Simulation summary

According to r2SCAN+D3(BJ), Hf₂O₇Sm₂ (Fd3̄m, #227) has a maximum local spin moment of 4.945 μB.